Relaxed structures from a DFT study of Hf on In's site next to a vacancy of In in In2O3 (Ia-3)

They can include metastable forms and reference structures, such as a clean host or a free molecule. Learned potentials proposed many of the starting structures, and made any amorphous part.

A periodic cell (HfIn62O96, charge -2), relaxed in HSE06:
159
Lattice="-10.1395 0 10.1395 -10.1395 0 -10.1395 0 -10.1395 -10.1395" pbc="T T T"
In -10.491 -10.094 -17.675
O -8.868 -9.011 -16.799
O -11.512 -9.07 -16.148
In -10.184 -7.567 -15.575
In -7.605 -9.773 -15.222
O -13.672 -8.95 -14.072
O -9.006 -8.551 -14.021
O -11.265 -6.664 -13.94
O -6.255 -9.023 -13.644
In -14.876 -10.138 -12.675
In -9.793 -10.124 -12.7
In -4.705 -10.127 -12.687
In -12.684 -7.608 -12.662
In -7.608 -7.6 -12.677
In -10.504 -5.091 -12.681
O -11.335 -9.038 -11.697
O -8.948 -6.184 -11.695
O -3.904 -8.585 -11.359
O -8.578 -8.951 -11.258
O -14.102 -8.582 -11.318
O -6.19 -6.662 -11.335
O -11.255 -3.511 -11.329
O -11.71 -6.272 -11.211
In -10.145 -7.607 -10.483
In -12.678 -9.798 -10.139
Hf -2.504 -9.78 -10.086
In -7.601 -5.434 -10.125
In -12.675 -4.724 -10.133
In -15.212 -7.603 -9.796
In -5.035 -7.613 -9.774
In -10.159 -2.541 -9.778
O -3.683 -6.16 -9.196
O -0.953 -8.849 -9.123
O -11.815 -1.248 -9.08
O -16.78 -8.94 -9.037
O -6.652 -8.944 -9.02
O -13.647 -6.263 -9.016
O -8.583 -3.882 -9.028
O -11.261 -8.576 -8.941
O -9.055 -6.649 -8.933
O -14.105 -3.509 -8.938
O -3.934 -9.279 -8.824
O -14.018 -9.02 -8.574
O -16.393 -6.177 -8.58
O -6.329 -6.193 -8.553
O -11.341 -3.97 -8.566
O -8.995 -1.137 -8.552
In -15.559 -10.136 -7.605
In -17.73 -7.589 -7.601
In -12.676 -7.606 -7.606
In -7.601 -7.612 -7.598
In -14.868 -5.071 -7.598
In -9.792 -5.077 -7.605
In -4.69 -5.119 -7.629
In -12.688 -2.549 -7.59
In -7.609 -2.538 -7.603
O -6.258 -3.942 -6.66
O -8.948 -9.032 -6.632
O -11.335 -6.186 -6.637
O -16.391 -3.947 -6.633
O -14.019 -1.121 -6.616
O -1.061 -6.007 -6.44
O -16.283 -8.568 -6.27
O -6.187 -8.604 -6.265
O -14.087 -6.633 -6.262
O -9.015 -3.52 -6.26
O -11.26 -1.642 -6.289
O -11.702 -8.94 -6.188
O -18.628 -6.259 -6.191
O -8.576 -6.272 -6.175
O -13.652 -3.885 -6.173
O -3.476 -3.805 -6.194
O -6.633 -1.19 -6.185
O -4.136 -6.446 -6.131
In -10.136 -7.607 -5.419
In -15.21 -2.529 -5.403
In -5.052 -2.543 -5.439
In -7.602 -9.805 -5.069
In -12.669 -5.413 -5.071
In -2.564 -5.449 -5.118
In -17.738 -4.723 -5.067
In -7.575 -4.727 -5.087
In -12.661 -0.325 -5.063
In -15.206 -7.599 -4.725
In -5.071 -7.587 -4.73
In -10.138 -2.541 -4.731
O -13.636 -8.936 -3.979
O -11.701 -3.887 -3.955
O -8.565 -1.188 -3.964
O -9.037 -8.581 -3.877
O -11.244 -6.635 -3.884
O -16.756 -6.256 -3.942
O -6.665 -6.256 -3.927
O -1.586 -3.885 -3.943
O -16.328 -3.5 -3.866
O -6.172 -3.497 -3.881
O -14.09 -1.566 -3.872
O -3.956 -1.559 -3.872
O -6.28 -9.021 -3.501
O -14.008 -6.177 -3.504
O -19.091 -3.963 -3.495
O -8.936 -3.951 -3.507
O -11.321 -1.143 -3.489
O -3.877 -6.19 -3.415
In -12.667 -7.593 -2.552
In -7.611 -7.603 -2.535
In -15.553 -5.079 -2.511
In -10.473 -5.068 -2.534
In -5.414 -5.069 -2.528
In -17.756 -2.542 -2.525
In -12.675 -2.536 -2.535
In -7.592 -2.528 -2.547
In -2.532 -2.547 -2.547
O -11.401 -9.068 -1.596
O -8.94 -6.183 -1.564
O -14.022 -3.934 -1.588
O -16.419 -1.113 -1.562
O -6.23 -1.111 -1.567
O -3.883 -3.926 -1.548
O -6.196 -6.636 -1.182
O -11.256 -3.51 -1.203
O -19.182 -1.566 -1.184
O -9.008 -1.566 -1.202
O -8.588 -8.949 -1.135
O -11.677 -6.28 -1.126
O -16.783 -3.881 -1.106
O -6.636 -3.869 -1.117
O -13.65 -1.187 -1.119
O -3.431 -1.165 -1.109
In -10.129 -7.601 -0.323
In -15.215 -2.529 -0.34
In -5.056 -2.518 -0.34
In -7.608 -5.406 0.005
In -12.691 -4.741 0.002
In -17.782 -0.34 0.017
In -7.599 -0.34 -0.002
In -10.137 -2.539 0.334
O -8.57 -3.87 1.12
O -11.695 -1.184 1.106
O -9.02 -6.62 1.196
O -14.09 -3.433 1.193
O -6.197 -1.581 1.188
O -16.356 -1.549 1.189
O -11.328 -3.938 1.537
O -8.945 -1.111 1.558
In -12.669 -2.53 2.524
In -7.603 -2.533 2.536
In -10.48 -0.001 2.53
In -5.397 -0.003 2.528
In -9.808 -5.062 2.558
O -14.008 -1.077 3.5
O -8.996 -3.474 3.886
O -11.243 -1.557 3.869
O -6.636 -1.201 3.955
In -12.673 -0.345 5.059
In -10.155 -2.562 5.411
O -8.578 -1.2 6.192
O -11.332 -1.123 6.621
In -9.808 -0.003 7.599

A periodic cell (HfIn62O96, charge -2), relaxed in DD-r2SCAN (23.2% exact exchange):
159
Lattice="-10.079 0 10.079 -10.079 0 -10.079 0 -10.079 -10.079" pbc="T T T"
In -10.43 -10.037 -17.568
O -8.814 -8.962 -16.702
O -11.445 -9.014 -16.048
In -10.122 -7.52 -15.485
In -7.56 -9.715 -15.133
O -13.592 -8.898 -13.99
O -8.955 -8.499 -13.938
O -11.193 -6.626 -13.856
O -6.22 -8.971 -13.564
In -9.737 -10.063 -12.627
In -4.679 -10.065 -12.612
In -12.607 -7.566 -12.588
In -7.564 -7.554 -12.602
In -10.442 -5.061 -12.605
O -11.269 -8.988 -11.628
O -8.893 -6.143 -11.625
O -14.021 -8.531 -11.253
O -3.886 -8.532 -11.292
O -6.151 -6.624 -11.268
O -11.187 -3.49 -11.264
O -8.527 -8.894 -11.19
O -11.642 -6.238 -11.142
In -10.084 -7.562 -10.42
In -12.604 -9.741 -10.079
In -7.556 -5.402 -10.064
In -12.601 -4.697 -10.074
Hf -2.489 -9.719 -10.025
In -15.121 -7.557 -9.739
In -5.009 -7.569 -9.713
In -10.099 -2.526 -9.72
O -0.943 -8.791 -9.064
O -3.659 -6.126 -9.147
O -16.679 -8.885 -8.987
O -6.616 -8.888 -8.967
O -13.566 -6.227 -8.965
O -8.532 -3.857 -8.977
O -11.741 -1.242 -9.025
O -11.192 -8.524 -8.886
O -9.004 -6.61 -8.877
O -14.025 -3.488 -8.883
O -3.912 -9.222 -8.764
O -13.932 -8.968 -8.522
O -6.293 -6.152 -8.501
O -16.298 -6.137 -8.53
O -11.277 -3.95 -8.514
O -8.939 -1.128 -8.501
In -15.465 -10.076 -7.562
In -12.6 -7.56 -7.56
In -7.557 -7.565 -7.551
In -17.625 -7.545 -7.559
In -4.66 -5.086 -7.587
In -14.781 -5.041 -7.553
In -9.735 -5.045 -7.559
In -7.564 -2.523 -7.558
In -12.614 -2.534 -7.545
O -8.894 -8.98 -6.592
O -11.27 -6.146 -6.598
O -16.297 -3.927 -6.593
O -6.221 -3.92 -6.623
O -13.935 -1.114 -6.576
O -1.059 -5.966 -6.405
O -11.192 -1.633 -6.253
O -6.152 -8.554 -6.227
O -16.184 -8.516 -6.237
O -14.006 -6.594 -6.227
O -18.518 -6.225 -6.153
O -3.453 -3.781 -6.152
O -8.963 -3.499 -6.225
O -11.634 -8.885 -6.148
O -4.118 -6.409 -6.099
O -8.526 -6.235 -6.134
O -13.572 -3.861 -6.134
O -6.593 -1.185 -6.145
In -10.077 -7.562 -5.385
In -15.121 -2.516 -5.369
In -5.022 -2.528 -5.407
In -2.552 -5.419 -5.086
In -7.527 -4.7 -5.058
In -7.56 -9.749 -5.037
In -12.594 -5.38 -5.041
In -17.634 -4.696 -5.036
In -12.59 -0.324 -5.033
In -15.117 -7.553 -4.698
In -5.042 -7.545 -4.701
In -10.077 -2.525 -4.704
O -13.554 -8.879 -3.957
O -8.987 -8.529 -3.852
O -11.175 -6.594 -3.859
O -16.658 -6.22 -3.921
O -6.624 -6.221 -3.907
O -11.631 -3.86 -3.935
O -1.579 -3.862 -3.922
O -6.132 -3.475 -3.856
O -8.514 -1.182 -3.944
O -16.23 -3.48 -3.839
O -14.011 -1.558 -3.845
O -3.936 -1.548 -3.847
O -6.246 -8.972 -3.479
O -13.924 -6.136 -3.484
O -18.976 -3.943 -3.473
O -8.879 -3.93 -3.488
O -11.257 -1.133 -3.469
O -3.851 -6.151 -3.396
In -7.565 -7.558 -2.52
In -12.593 -7.544 -2.537
In -15.46 -5.049 -2.494
In -10.409 -5.036 -2.521
In -5.381 -5.038 -2.514
In -17.652 -2.528 -2.509
In -12.6 -2.52 -2.52
In -7.547 -2.511 -2.533
In -2.519 -2.532 -2.532
In -14.79 0 -2.519
O -11.332 -9.011 -1.589
O -8.883 -6.141 -1.557
O -13.936 -3.913 -1.578
O -16.326 -1.105 -1.552
O -6.196 -1.1 -1.558
O -3.859 -3.906 -1.539
O -6.155 -6.596 -1.178
O -11.184 -3.487 -1.2
O -19.072 -1.557 -1.179
O -8.958 -1.555 -1.199
O -8.536 -8.893 -1.126
O -11.607 -6.241 -1.12
O -16.683 -3.856 -1.095
O -6.596 -3.841 -1.109
O -13.569 -1.183 -1.109
O -3.413 -1.16 -1.1
In -10.069 -7.553 -0.323
In -15.125 -2.515 -0.336
In -5.026 -2.501 -0.338
In -7.561 -5.371 0.004
In -12.612 -4.711 0.001
In -17.678 -0.337 0.017
In -7.554 -0.336 -0.002
In -10.076 -2.521 0.329
O -8.517 -3.843 1.109
O -11.625 -1.178 1.097
O -8.967 -6.58 1.189
O -14.008 -3.412 1.189
O -6.158 -1.57 1.184
O -16.256 -1.541 1.183
O -11.26 -3.915 1.526
O -8.889 -1.101 1.548
In -9.749 -5.031 2.538
In -12.591 -2.516 2.511
In -7.558 -2.518 2.52
In -10.417 0 2.514
In -5.368 -0.003 2.517
O -13.921 -1.069 3.478
O -11.172 -1.547 3.845
O -8.946 -3.455 3.859
O -6.599 -1.197 3.936
In -12.597 -0.342 5.03
In -10.097 -2.55 5.378
O -8.529 -1.197 6.152
O -11.269 -1.114 6.583
In -9.751 -0.004 7.554
